C16H12Cl2O4 in P-1, triclinic by DFT-HSE06 => calculated direct band gap 4.43 eV, calculated band gap including spin-orbit coupling 4.38 eV
NH4NiPO4·6H2O in Pmn21, orthorhombic by DFT-HSE06 => calculated direct band gap 6.41 eV
CsNdHgSe3 in Cmcm by DFT-HSE06 (remark: 4f levels left out) => calculated direct band gap 2.27 eV, calculated band gap including spin-orbit coupling 2.16 eV, calculated minimum direct band gap with spin-orbit coupling 2.16 eV
Sr2GaGeN in P21/m, monoclinic by GW (G₀W₀@HSE06) => calculated direct band gap 1.55 eV, Z(VBM) 0.77, quasiparticle renormalization factor Z at the CBM 0.77, calculated band gap including spin-orbit coupling 0.84 eV, calculated minimum direct band gap with spin-orbit coupling 1.55 eV
Na2LiBN2 in C2/m, monoclinic by DFT-HSE06 => calculated direct band gap 3.30 eV, calculated band gap including spin-orbit coupling 3.10 eV
TlSrSeBr in R3m by DFT-HSE06 => calculated direct band gap 3.09 eV, calculated band gap including spin-orbit coupling 2.92 eV, calculated minimum direct band gap with spin-orbit coupling 2.92 eV
CsYSnTe3 in P21/m, monoclinic by DFT-HSE06 => calculated direct band gap 1.38 eV, calculated band gap including spin-orbit coupling 1.24 eV, calculated minimum direct band gap with spin-orbit coupling 1.24 eV
CsUVCl6 in P312, trigonal by DFT-HSE06 => calculated direct band gap 3.12 eV
C15H19BBr2Fe in P-1, triclinic by DFT-HSE06 => calculated direct band gap 3.57 eV, calculated band gap including spin-orbit coupling 3.53 eV
RbSmCdCl6 in P-31c, trigonal by DFT-HSE06 (remark: 4f levels left out) => calculated direct band gap 5.68 eV
NaFeF3 in Cmcm, orthorhombic by DFT-HSE06 => calculated direct band gap 4.08 eV
BaSiF in R-3m, rhombohedral by DFT-HSE06 => calculated direct band gap 0.51 eV, calculated band gap including spin-orbit coupling 0.39 eV, calculated minimum direct band gap with spin-orbit coupling 0.51 eV
LiPbPuO5 in C2/c by DFT-HSE06 => calculated direct band gap 2.82 eV
Y2O2(O2) in C2/m by GW (G₀W₀@r2SCAN) => calculated direct band gap 6.66 eV, Z(VBM) 0.78, quasiparticle renormalization factor Z at the CBM 0.83, calculated band gap including spin-orbit coupling 6.49 eV, calculated minimum direct band gap with spin-orbit coupling 6.66 eV
AgHg3F7 in C2/m, monoclinic by DFT-HSE06 => calculated direct band gap 1.76 eV, calculated band gap including spin-orbit coupling 1.64 eV, calculated minimum direct band gap with spin-orbit coupling 1.68 eV
CsLiPuS3 in P21/m by DFT-HSE06 => calculated direct band gap 1.80 eV
C14H12N2O6 in P21/c, monoclinic by DFT-HSE06 => calculated direct band gap 3.54 eV, calculated band gap including spin-orbit coupling 3.50 eV
Cs2NdSmSe4 in P2/m by DFT-HSE06 (remark: 4f levels left out) => calculated direct band gap 2.55 eV
NiSnO3 in R-3 by DFT-HSE06 => calculated direct band gap 3.44 eV, calculated band gap including spin-orbit coupling 3.42 eV
CuP3O8 in C2/m, monoclinic by DFT-HSE06 => calculated direct band gap 4.31 eV, calculated band gap including spin-orbit coupling 4.10 eV
beta-K2Te2 by DFT-HSE06 => calculated direct band gap 1.45 eV, calculated band gap including spin-orbit coupling 1.18 eV, calculated minimum direct band gap with spin-orbit coupling 1.18 eV
Rb2NaAuF6 in I4/m, tetragonal by DFT-HSE06 => calculated direct band gap 3.47 eV, calculated band gap including spin-orbit coupling 3.49 eV, calculated minimum direct band gap with spin-orbit coupling 3.52 eV
CaZnP in C2/m, monoclinic by DFT-HSE06 => calculated direct band gap 1.26 eV, calculated band gap including spin-orbit coupling 1.16 eV
FeRuBr6 in Cm by r2SCAN+U+rVV10 => calculated direct band gap 0.24 eV